Formula  System  Functional  Workfunction [eV]  measured
bcc tantalum metal  (110) surface plane, 7.0-Å-thick slab  PBEsol  4.89  work function 4.8 eV (single crystal, (110) face, linear temperature fit extrapolated to 0 K, thermionic emission)